r²SCAN+D3(BJ) gives sodium strontium antimonide (NaSrSb) (F-43m, #216) a formation energy from the elements of -0.98 eV per atom.

r2SCAN predicts that AgCO3 (R-3c) has a formation energy from the elements of -0.93 eV per atom.